Compound, Symmetry, System, Method, Remark, Result
the aqueous equilibrium [MoO4]²⁻ + C7H6O3 ⇌ [MoO3(C7H4O3)(H2O)]²⁻, -, "ligand, in any protonation state: salicylate", r2SCAN-D4/SMD//B3LYP-D4 with no outer waters, "not checked against measurements, and ωB97M-V/SMD's mean absolute error on binding constants is 9.3 log units", logarithm of the equilibrium constant (log_10 K) at 25 °C 0.5
α-quartz SiO2, -, "Ga–S complex (Ga_Si–S_O), charge +1, C1 symmetry, atom: the defect's S, with 1 O, 1 Si and 1 Ga as neighbours", DFT-r2SCAN, -, on-site IFC along the stiffest principal axis (rest of the lattice fixed) 27.4 eV/Å²; on-site force constant along the intermediate principal axis (all other atoms fixed) 14.6 eV/Å²; on-site force constant along the softest direction (all other atoms fixed) 10.8 eV/Å²
MgAl2O4 spinel, Fd-3m, "Ag on the Mg site, each chemical potential set to the energy per atom of the pure element", r2SCAN with HSE06 band edges, not checked against measurements, midgap formation energy 6.86 eV; defect charge state q (E_F at midgap) -1 e
a-In-Zn-O (cation ratio In:Zn = 1:1), -, "In atom (with a share of the trapped electrons; neighbours O at 2.15, 2.28, 2.28 and 2.30 Å; nearest metal In at 2.96 Å; 5.11 Å from the defect) at interstitial H (charge -1; as a hydroxyl; nearest metals Zn at 2.6 Å, Zn at 2.6 Å, In at 2.7 Å, In at 2.7 Å and Zn at 3.0 Å)", HSE06 ΔSCF on r2SCAN geometries, "not checked against measurements; a learned potential made the glass; it may ionize in a larger cell; metals trap two of the electrons, and in HSE06 such forms are almost never as stable as charge +1; includes a lasting rearrangement of the glass; without the cell's charged background, about 0.2 eV higher per unit of positive charge", ΔBE(In 3d) relative to the In mean in the defect-free film 0.04 eV